{"compound": "Sr2ZnPBi", "space_group": "Cmc21", "method": "WC", "remark": "doubtful: it includes the strain energy of another functional's geometry", "formation enthalpy [eV per atom]": -0.82}
{"compound": "Sr2MgAg", "space_group": "P4/mmm", "method": "PBEsol", "formation enthalpy [eV per atom]": -0.13}